Computed values

PBEsol run on InGaAlP3 in P3m1, trigonal finished: hole effective mass (harmonic mean over directions) = 0.252 m_0
LDA run on ordered MoSe1.25S0.75 in Cm, monoclinic, +0.5% [010] uniaxial strain finished: hole effective mass (harmonic mean over directions) = 0.883 m_0, ΔE vs. the undeformed cell = 0.281 meV/atom, uniaxial stress σ (positive in tension) = 0.948 GPa
r²SCAN run on In7P4As2Sb in Cm (remark: doubtful) finished: hole effective mass (harmonic mean over directions) = 0.093 m_0
PBEsol+D3(BJ) run on CdIn2Se2Te2 in C2, monoclinic finished: hole effective mass (harmonic mean over directions) = 0.129 m_0, Hill shear modulus = 16.21 GPa, Young's modulus (Voigt–Reuss–Hill average) = 42.57 GPa, Poisson's ratio (Hill) = 0.313, polycrystalline longitudinal sound velocity = 3.167 km/s